{"compound": "cation-deficient wurtzite Zn0.67Mg0.33O with 2.08% of cation sites vacant to compensate Ga on 4.17% of cation sites", "system": "no applied stress, one SQS realization with cell contents Zn29Mg16Ga2O48", "method": "LDA", "remark": "not checked against measurements", "longitudinal sound speed along c at open circuit [km/s]": 6.67}
{"compound": "Ca-doped wurtzite ZnS with Ca on 41.7% of cation sites", "system": "no applied stress, one SQS realization with cell contents Zn28Ca20S48", "method": "LDA", "remark": "not checked against measurements", "longitudinal sound speed along c at open circuit [km/s]": 4.61}